{"formula": "P for Si in plane 4 (site 2, with 4 Si as neighbours) at a contact of amorphous Co0.50Si0.50 on Si, sample 1", "xc": "HSE06 with spin–orbit coupling", "segregation energy relative to the bulk [eV]": -0.76, "ΔΦ_Bn [eV]": -0.660}
{"formula": "chemisorbed oxygen on Ti(0001) dosed at 300 K with 36.5 L of O2", "xc": "kinetic Monte Carlo on r2SCAN (VASP)", "oxygen coverage [ML]": 0.52}
{"formula": "boron dopant replacing germanium at site 6 of plane 1, next to 1 Ti, 1 Ge and 2 Si atoms, in an amorphous Ti0.50(Si,Ge)0.50 contact to Si0.5Ge0.5 (wide sample 6)", "xc": "HSE06 with spin–orbit coupling", "segregation energy relative to the bulk [eV]": 0.03, "ΔΦ_Bn [eV]": 0.048}
{"formula": "Σ17(223) boundary in cobalt whose interstice 1 is occupied by carbon", "xc": "r²SCAN", "excess volume per unit grain boundary area [angstrom]": 0.0734, "RA [fΩ m²]": 0.843}